First-principles data

MnCo(101̄0) (No. 164), 4.2 Å thin film | PBEsol (remark: doubtful) | net magnetization 0.66 Bohr magnetons per atom
Fe₃Pt₂Ni₂ (No. 2) | LDA | net magnetization 1.41 Bohr magnetons per atom
Cu₂CoSiO₅ (No. 12) | MS-PBEl | net magnetization 0.33 Bohr magnetons per atom
Ti₅NbCo₄(110) (No. 123), 8.3 Å thin film | BEEF-vdW | net magnetization 0.08 Bohr magnetons per atom
Ni₈Sb(001) (No. 139), 7.2 Å thin film | PBEsol (remark: doubtful) | net magnetization 0.35 Bohr magnetons per atom
MnPtCuAl (No. 216) | PBEsol+SOC | net magnetization 0.91 Bohr magnetons per atom
NdAlH6 (R-3m), (11-20) surface, 6.3 Å film | HISS | net magnetization 0.38 Bohr magnetons per atom
ScTiGe₄, (010)-cut slab, roughly 9 angstroms thick, using the ordered phase's crystallographic axes, outermost scandium atoms replaced by yttrium | PBEsol | net magnetization 0.02 Bohr magnetons per atom